Simulation summary

gaseous SnCl3I, name: trichloroiodotin by CCSD(T)//ωB97X-D3(BJ) (remark: not checked against measurements; probably a little low, as the bonds to iodine come out too short) -> vertical electron affinity EA_v 1.40 eV, vertical photodetachment energy of the anion 3.44 eV